- trigonal B6P2AsSb3 in P3m1, no. 156, -2.4% (10-10) biaxial strain: PBEsol lowest optical phonon at the zone centre (negative if imaginary) 62.37 cm⁻¹
- tetragonal Sn3Au4 in I4/mmm, no. 139: PET-OMat-S (machine-learned potential) lowest optical phonon at the zone centre (negative if imaginary) 13.76 cm⁻¹
- orthorhombic Al4GaP2As3 in Imm2, no. 44: GFN1-xTB (tight binding) lowest optical phonon at the zone centre (negative if imaginary) 54.35 cm⁻¹
- tetragonal InZrSc2 in P4/mmm, no. 123, +2% (001) biaxial strain: PET-OMAD-S (machine-learned potential) (remark: doubtful: it relaxed to a cell whose proportions differ from the given one's by over 8%) lowest optical phonon at the zone centre (negative if imaginary) 97.80 cm⁻¹
- monoclinic Cu2MgSiSeTe3 in Cm, no. 8: MACE-MPA-0 (machine-learned potential) lowest optical phonon at the zone centre (negative if imaginary) 51.48 cm⁻¹
- triclinic As2OSeS in P1, no. 1: r2SCAN lowest optical phonon at the zone centre (negative if imaginary) 43.36 cm⁻¹
- Zr2TaNb5Se12 in P1: PBEsol lowest optical phonon at the zone centre (negative if imaginary) 64.06 cm⁻¹
- tetragonal Rh2FeTa in P4/mmm, no. 123, at the lattice parameters of TaRuRh2: HSE06 (remark: doubtful) lowest optical phonon at the zone centre (negative if imaginary) 85.55 cm⁻¹
- monoclinic Sn2Cu2Mg in C2/m, no. 12: HSE06 lowest optical phonon at the zone centre (negative if imaginary) 73.49 cm⁻¹
- tetragonal Cd4SnSe5 in I-4, no. 82, +3% biaxial (001) strain at constant perpendicular cell length: PBEsol lowest optical phonon at the zone centre (negative if imaginary) 43.75 cm⁻¹, mean electronic relative permittivity 8.289, long-wavelength refractive index (mean over directions) 2.879
- cubic Rb3TeH in Pm-3m, no. 221: LDA lowest optical phonon at the zone centre (negative if imaginary) 43.16 cm⁻¹, mean electronic relative permittivity 4.229, long-wavelength refractive index (mean over directions) 2.056, birefringence (extraordinary less ordinary index) 0.000
- tetragonal Sn2ZnCa3 in P4/mmm, no. 123: HSE06 lowest optical phonon at the zone centre (negative if imaginary) 59.37 cm⁻¹
- graphite (carbon) in P63/mmc, no. 194, under +2.4% shear between [11-20] and [0001]: LDA lowest optical phonon at the zone centre (negative if imaginary) 44.40 cm⁻¹
- orthorhombic Y2OS2 in Cmc21, no. 36: MACE-MPA-0+D3(BJ) (machine-learned potential) lowest optical phonon at the zone centre (negative if imaginary) 97.29 cm⁻¹
- tetragonal ZnIr2V in P4/mmm, no. 123, P = 2 GPa: PET-MAD-S 1.6 (machine-learned potential) lowest optical phonon at the zone centre (negative if imaginary) 88.68 cm⁻¹
- Sr2Zn3Ge in Pmm2: PET-OMat-S (machine-learned potential) lowest optical phonon at the zone centre (negative if imaginary) 65.92 cm⁻¹